First-principles data

With r2SCAN+rVV10, we obtain for the reaction P-O + CH3OH → P-OCH3 + H-O of one molecule with one P-O bond in phosphosilicate glass (PSG) with P:Si = 1:8 (Si32P4O74 model) (at one P–O bond, 1.59 Å long, picked to give a low transition state, the attacked P bound to 4 O and the leaving O bound to 1 P and 1 Si at 136° to the bond, once reacted) (remark: the glass is a bond-switching model) a distance between the attacked P and the leaving O of 3.03 Å, an interatomic distance from the attacked P center to the O of the reacting molecule of 1.56 Å, a distance of the transferred hydrogen atom from the molecule's oxygen atom of 3.93 Å and an internuclear distance r from the migrating H to the leaving-group O of 0.98 Å.